Q: What does GGA-PBEsol give for Al5Ag3 (P4/mmm, #123)?
A: The wavenumber of the lowest-lying optical phonon at the Brillouin zone centre (negative if imaginary) is 53.73 cm-1.

Q: What does SevenNet-0 (machine-learned potential) give for Y3NiZn2Al3 (P-62m)?
A: The wavenumber of the lowest-lying optical phonon at the Brillouin zone centre (negative if imaginary) is 85.92 cm-1.